Calculated properties

- gaseous PHMe, name: hydrido(methyl)phosphorus: ωB97M-V//ωB97X-D3(BJ) cation energy change on optimisation from the neutral molecule's geometry -0.12 eV, negative-ion energy change on relaxing from the neutral's geometry -0.04 eV
- gaseous S(O)H, name: hydridooxosulfur: ωB97M-V//ωB97X-D3(BJ) cation energy change on optimisation from the neutral molecule's geometry -0.14 eV, negative-ion energy change on relaxing from the neutral's geometry -0.11 eV
- gaseous IrCl2(NH2), name: amidodichloroiridium: ωB97M-V//ωB97X-D3(BJ) cation energy change on optimisation from the neutral molecule's geometry -0.13 eV, negative-ion energy change on relaxing from the neutral's geometry -0.88 eV
- gaseous Ru(CO)4(PH3), name: tetracarbonyl(phosphine)ruthenium: ωB97M-V//ωB97X-D3(BJ) cation energy change on optimisation from the neutral molecule's geometry -0.97 eV
- gaseous ScCl2(NEtMe), name: dichloro(ethylmethylamido)scandium: ωB97M-V//ωB97X-D3(BJ) energy of the optimised, rearranged cation relative to the vertically ionised molecule -0.78 eV, negative-ion energy change on relaxing from the neutral's geometry -0.26 eV
- gaseous NiClBr, name: bromochloronickel: ωB97M-V//ωB97X-D3(BJ) (remark: a ground state's spin is unsure) cation energy change on optimisation from the neutral molecule's geometry -0.08 eV
- gaseous Bi(SH)3, name: tris(sulfanyl)bismuth: ωB97M-V//ωB97X-D3(BJ) cation energy change on optimisation from the neutral molecule's geometry -0.63 eV, negative-ion energy change on relaxing from the neutral's geometry -1.26 eV
- gaseous GaH2, name: gallium dihydride: ωB97M-V//ωB97X-D3(BJ) cation energy change on optimisation from the neutral molecule's geometry -1.06 eV, negative-ion energy change on relaxing from the neutral's geometry -0.40 eV
- gaseous InH3(AsH3), name: (arsine)trihydridoindium: ωB97M-V//ωB97X-D3(BJ) cation ΔE$_{relax}$ (neutral geometry → loosely bound fragments) -2.50 eV
- gaseous WCl3(NH2), name: amidotrichlorotungsten: ωB97M-V//ωB97X-D3(BJ) cation energy change on optimisation from the neutral molecule's geometry -0.41 eV, negative-ion energy change on relaxing from the neutral's geometry -0.89 eV
- gaseous Ni(dmap)2, name: bis(1-dimethylamino-2-propoxo)nickel: ωB97M-V//ωB97X-D3(BJ) cation energy change on optimisation from the neutral molecule's geometry -0.34 eV
- gaseous Si(OMe)2(OtBu), name: (tert-butoxo)dimethoxosilicon: ωB97M-V//ωB97X-D3(BJ) cation energy change on optimisation from the neutral molecule's geometry -1.61 eV, negative-ion energy change on relaxing from the neutral's geometry -0.95 eV
- gaseous Rh(NH2)3, name: triamidorhodium: ωB97M-V//ωB97X-D3(BJ) cation energy change on optimisation from the neutral molecule's geometry -0.01 eV
- gaseous [ZnCl2]2, name: zinc dichloride dimer: ωB97M-V//ωB97X-D3(BJ) cation energy change on optimisation from the neutral molecule's geometry -0.23 eV, anion relaxation energy, E(rearranged minimum) − E(neutral geometry) -1.40 eV
- gaseous CHFI2, name: fluorodiiodomethane: ωB97M-V//ωB97X-D3(BJ) energy of the optimised, rearranged cation relative to the vertically ionised molecule -0.33 eV, negative-ion energy change on relaxing from the neutral's geometry -0.83 eV
- gaseous AgCl(PMe3), name: chloro(trimethylphosphine)silver: ωB97M-V//ωB97X-D3(BJ) cation energy change on optimisation from the neutral molecule's geometry -0.40 eV
- gaseous GeH3(iBu), name: isobutylgermane: ωB97M-V//ωB97X-D3(BJ) cation energy change on optimisation from the neutral molecule's geometry -0.96 eV
- gaseous OsBr4, name: osmium tetrabromide: ωB97M-V//ωB97X-D3(BJ) (remark: a ground state's spin is unsure) cation energy change on optimisation from the neutral molecule's geometry -0.08 eV, negative-ion energy change on relaxing from the neutral's geometry -1.36 eV
- gaseous IrMe2, name: dimethyliridium: ωB97M-V//ωB97X-D3(BJ) cation energy change on optimisation from the neutral molecule's geometry -0.09 eV
- gaseous RhCl2, name: rhodium dichloride: ωB97M-V//ωB97X-D3(BJ) (remark: a ground state's spin is unsure) cation energy change on optimisation from the neutral molecule's geometry -0.07 eV
- gaseous SiMe2(OSiMe3), name: dimethyl(trimethylsiloxo)silicon: ωB97M-V//ωB97X-D3(BJ) cation energy change on optimisation from the neutral molecule's geometry -1.33 eV, negative-ion energy change on relaxing from the neutral's geometry -0.71 eV
- gaseous GeMe3F, name: fluorotrimethylgermane: ωB97M-V//ωB97X-D3(BJ) cation energy change on optimisation from the neutral molecule's geometry -0.95 eV
- gaseous SiH3(CF3), name: (trifluoromethyl)silane: ωB97M-V//ωB97X-D3(BJ) (remark: the ion is at best metastable) cation energy change on optimisation from the neutral molecule's geometry -1.36 eV
- gaseous AlCl3(SMe2), name: trichloro(dimethyl sulfide)aluminium: ωB97M-V//ωB97X-D3(BJ) cation ΔE$_{relax}$ (neutral geometry → loosely bound fragments) -1.16 eV